Simulation summary

| Formula | Space group | Case | Method | Result |
|---|---|---|---|---|
| rhombohedral Li2NaRh3S6 | R-3 | +1.6% uniaxial strain along [0001] | r2SCAN | cell volume per atom 16.7 Å³ per atom |
| La6As3PSe2 | C2/m | - | r2SCAN | density of states within about 0.4 eV of the Fermi energy 0.317 states/eV per atom; Hill-averaged shear modulus GH 42.55 GPa; VRH Young's modulus 106.6 GPa; Voigt-Reuss-Hill Poisson ratio ν_VRH 0.253; vL (polycrystal) 4.649 km s⁻¹; polycrystalline transverse sound velocity 2.675 km s⁻¹ |